| Crystal | Case | Functional | Remark | net Rh gain per ALD cycle at a substrate temperature of 400 °C [atoms/nm²] |
|---|---|---|---|---|
| thermal ALD of Rh on Rh(111) from Rh(MeCp)(chd), then H2 | doses: 10 Pa for 2 s then 100 Pa for 10 s, with 5 s purges, chd: 1,3-cyclohexadiene | a mean-field microkinetic model on rev-vdW-DF2 (worse than guessing on published processes) | this model missed its lab check; the model has no sink for the precursor's carbon, so any that stays limits growth; self-limited growth | 1.7 |